DFT results

We ran r2SCAN meta-GGA on IrV3Nb2 in P63/mmc and found that its bulk resistivity times mean free path along the axis where the product is largest is 21.0 ×10⁻¹⁶ Ω m².
We ran r2SCAN meta-GGA on AlRhSc2 in P4/mmm and found that its bulk resistivity times mean free path along the axis where the product is largest is 15.3 ×10⁻¹⁶ Ω m².